Calculated properties

Crystal	Space group	System	Functional	Remark	Result
tetragonal CdZnTe2	P-4m2	-	MACE-MPA-0 (machine-learned potential)	-	softest optical mode frequency at q = 0 (negative if unstable) 30.59 1/cm
Ga2SnSi3O11	P1	-	SevenNet-l3i5+D3(BJ) (machine-learned potential)	-	softest optical mode frequency at q = 0 (negative if unstable) 56.67 1/cm
monoclinic LiScCl4	P2/m	-	r2SCAN+D3(BJ)	-	softest optical mode frequency at q = 0 (negative if unstable) 101.1 1/cm
tetragonal V2Sn	I4/mmm	+1% biaxial strain parallel to (100)	HSE06	-	softest optical mode frequency at q = 0 (negative if unstable) 173.2 1/cm
tetragonal Hf4Zr	I4/m	-	SevenNet-l3i5 (machine-learned potential)	-	softest optical mode frequency at q = 0 (negative if unstable) 68.37 1/cm
monoclinic Nb3RuCN3	Pm	-	PBEsol	-	softest optical mode frequency at q = 0 (negative if unstable) 91.28 1/cm
rhombohedral Be3Zn2S5	R3m	-	r2SCAN	-	softest optical mode frequency at q = 0 (negative if unstable) 60.76 1/cm; direction-averaged optical dielectric constant 5.134; long-wavelength index of refraction (isotropic average) 2.266; signed birefringence (nε − nω) 0.022
WTiMo2S8	P-6m2	-	rVV10	-	softest optical mode frequency at q = 0 (negative if unstable) 18.76 1/cm
monoclinic NOCl	P2_1/c	under 6 GPa pressure	LDA	-	softest optical mode frequency at q = 0 (negative if unstable) 65.75 1/cm
tetragonal Sr2LuAgF8	I4/mmm	-	PBEsol	-	softest optical mode frequency at q = 0 (negative if unstable) 43.90 1/cm; direction-averaged optical dielectric constant 2.534; long-wavelength index of refraction (isotropic average) 1.592; signed birefringence (nε − nω) -0.013
trigonal Na3In3SeS5	P31m	under 0.5 GPa pressure	HSE06	-	softest optical mode frequency at q = 0 (negative if unstable) 81.45 1/cm
rhombohedral Ti2PtAl3	R-3m	-	EAM (force field)	doubtful: it relaxed to a cell whose proportions differ from the given one's by over 8%	softest optical mode frequency at q = 0 (negative if unstable) -63.12 1/cm